Simulation summary

LiSb<sub>3</sub>O<sub>4</sub>Br<sub>2</sub> (Amm2, #38), -2% (100) biaxial strain / r²SCAN+D4+SOC / volume 17 Å³/atom
Mn<sub>2</sub>CrGeS<sub>6</sub> (R3, #146), uniaxial strain ∥ [0001]: +1.5% / MACE-MPA-0 (machine-learned potential) / volume 18 Å³/atom
ZrCuAl (Imma, #74), uniaxial strain ∥ [010]: +1.5% / DFT-PBEsol / volume 16 Å³/atom
Zn<sub>3</sub>Al<sub>2</sub>S<sub>5</sub>Se (R3, #146), +3% (0001) biaxial strain / DFT (r2SCAN) / volume 22 Å³/atom
Mg<sub>2</sub>NbN<sub>3</sub> (C2/c, #15) / DFT-PBEsol / volume 12 Å³/atom
AuCu<sub>5</sub> (P-62m, #189) / HISS / volume 13 Å³/atom
SrCaCuP<sub>2</sub> (Cmc2<sub>1</sub>, #36) / PET-MAD-S 1.6 (machine-learned potential) / volume 23 Å³/atom
Y4CuAuZn2 (Pmm2) / DFT-PBEsol / volume 22 Å³/atom
AgZn5 (P4/mmm) / SOGGA / volume 14 Å³/atom
Y<sub>2</sub>TaN<sub>3</sub>O (Immm, #71) / CHGNet 0.3.0 (machine-learned potential) / volume 14 Å³/atom
Rb<sub>2</sub>ZnGeSe<sub>4</sub> (P4<sub>2</sub>/mcm, #132) / hybrid DFT (HSE06) / volume 28 Å³/atom
RuCo<sub>3</sub>Al<sub>4</sub> (P4/mmm, #123) / MACE-MPA-0 (machine-learned potential) / volume 12 Å³/atom